formula & system & method & remark & result \\
\hline
gallium nitride GaN & phosphorus replacing nitrogen next to beryllium replacing gallium, lowest-energy configuration for each charge state & HSE06 & not checked against measurements & (0/+) charge transition level above the VBM 0.82 eV; dε(+1/0)/dP, referenced to the VBM -7 meV/GPa; pressure coefficient of E$_C$ − ε(+1/0) 45 meV/GPa \\
AlH(CH$_3$)$_2$_ads → Al(CH$_3$)$_2$_ads + H_ads on aluminum-terminated Ni$_2$Al$_3$(10$\bar{1}$1) & - & rev-vdW-DF2 & this method missed its lab check & barrier height from the adsorbed reactant to the transition state 0.56 eV; apparent activation energy relative to the gas-phase reactant -1.26 eV \\
reactant complex of the gas-phase abstraction Ni(tmeda)Cl2 + NH2 → Ni(CH3N(CH3)CH2CHN(CH3)CH3)Cl2 + NH3 & doublet; tmeda: tetramethylethylenediamine & ωB97X-D3(BJ) & spin-contaminated & sum of atomic spin populations over the first reactant 1.62 \\
the gas-phase dissociative electron attachment e⁻ + PH(NEtMe)2 → P(NEtMe)2⁻ + H & - & CCSD(T)//ωB97X-D3(BJ) & not checked against measurements & thermodynamic energy threshold E$_{thr}$ at 0 K 2.63 eV \\